DFT results

At the MACE-MPA-0+D3(BJ) (machine-learned potential) level, a (1 0 0)-oriented aluminium tantalate surface (space group C2/m) (film 11.6 angstroms in thickness) shows a surface formation energy of 1.60 J/m². At the revPBE level, a (1 1 1)-oriented AuCu3-type In3Sc surface (film 10.3 angstroms in thickness) (remark: doubtful: it includes the strain energy of another functional's geometry) shows a surface formation energy of 0.40 J/m². At the PET-OMAD-S (machine-learned potential) level, a (1 0 0)-oriented Al2Ga2InAs5 surface (space group I-4m2) (film 4.1 angstroms in thickness) shows a surface formation energy of 0.57 J/m². According to DFT-PBEsol, a (0 1 0)-oriented CoMnP surface (space group Pnma) (film 5.1 angstroms in thickness) has a surface formation energy of 2.51 J/m². According to DFT-PBEsol, a (1 1 1)-oriented nickel surface (film 10.0 angstroms in thickness) has a surface formation energy of 2.30 J/m². In the lab, Ni (Fm-3m) shows a mean surface energy of 2.28 J/m². At the WC level, a (1 1 0)-oriented ordered KCl0.5Br0.5 surface (space group P4/mmm) (film 13.1 angstroms in thickness) (remark: doubtful: it includes the strain energy of another functional's geometry) shows a surface formation energy of 0.11 J/m². At the SevenNet-0 (machine-learned potential) level, a (1 1 0)-oriented VTiSi4 surface (space group F222) (film 8.1 angstroms in thickness) shows a surface formation energy of 1.94 J/m². According to PET-OMat-S (machine-learned potential), a (10-11)-oriented HfLi2N2 surface (space group P-3m1) (film 5.0 angstroms in thickness) has a surface formation energy of 1.32 J/m².